DFT results

DFT-LDA run on orthorhombic MnNi5AlGa in Fmm2 (remark: doubtful: it includes the strain energy of another functional's geometry) finished: ΔE_mix vs. I4/mmm MnNi5Ga2 and I4/mmm MnNi5Al2 = -6.384 meV per atom